Simulation summary

Within phonons alone in r²SCAN, at 300 K, YCo₂Si₂ in P4/nmm is found to have an electron MFP at 300 K from r²SCAN of 2.6 nm.